Within r2SCAN+rVV10, amorphous Ge28Sb27Te39Se6 (remark: a learned potential made the glass) is found to have a phonon heat capacity Cv(100 K) in the harmonic approximation of 0.184 kJ/(kg K), a phonon heat capacity Cv(150 K) in the harmonic approximation of 0.207 kJ/(kg K), a phonon heat capacity Cv(200 K) in the harmonic approximation of 0.217 kJ/(kg K), a phonon heat capacity Cv(250 K) in the harmonic approximation of 0.222 kJ/(kg K), a phonon heat capacity Cv(300 K) in the harmonic approximation of 0.225 kJ/(kg K) and a phonon heat capacity Cv(400 K) in the harmonic approximation of 0.228 kJ/(kg K).